{"compound": "MnRhP", "space_group": "P31m", "method": "HSE06", "average DOS within approximately ±0.4 eV of the Fermi level [states/eV per atom]": 0.356, "DOS spin polarization near EF [%]": -18.79, "maximum site-projected spin moment [μB]": 3.892}
{"compound": "RbBeF3", "space_group": "P212121", "system": "(001) surface, 12.5 Å film", "method": "PBEsol", "surface energy per unit area [J m⁻²]": 0.14}
{"compound": "TiIrCoAl", "space_group": "P4mm", "system": "(110) surface, 4.3 Å film", "method": "HSE06", "average DOS within approximately ±0.2 eV of the Fermi level [states/eV per atom]": 0.532}
{"compound": "Rb2KOCl", "space_group": "Cmcm", "method": "HSE06", "computed maximum bandgap in the neighbourhood of the Fermi energy [eV]": 2.388, "computed HOMO-LUMO energy gap ΔEHL [eV]": 2.388}
{"compound": "In2Ga2S5Se", "space_group": "C2", "method": "PBE0", "computed maximum bandgap in the neighbourhood of the Fermi energy [eV]": 1.542, "computed HOMO-LUMO energy gap ΔEHL [eV]": 1.542}
{"compound": "AtLaO", "space_group": "P4/nmm, tetragonal", "system": "atomically thin sheet, 1 layer", "method": "HSE06+D3", "computed energy gap [eV]": 4.37}
{"compound": "Y4Co3Ga", "space_group": "Pmm2", "method": "AM05", "magnetic moment [μ_B/atom]": 0.12}
{"compound": "Mg3S5Se2Zn4", "space_group": "R3m, rhombohedral", "system": "Sb substitutional on Se (Sb_Se) (next to 4 Mg), 1 in 6", "method": "r2SCAN", "total spin magnetic moment of the cell [μB]": 1, "maximum site-projected spin moment [μB]": 0.348}